Simulation summary

At the GGA-PBEsol level, MgZn2In2O6 in R3m (+2% biaxial strain in the (11-20) plane, other dimensions held) (remark: doubtful) shows an average high-frequency dielectric constant of 4.813 and a long-wavelength refractive index n∞ averaged over polarisation directions of 2.194.
At the HLE16 level, Li2PbGeS4 in I-42m (-1.2% uniaxial strain along [001]) shows an average high-frequency dielectric constant of 5.604, a long-wavelength refractive index n∞ averaged over polarisation directions of 2.367 and a birefringence Δn (ne − no) of 0.028.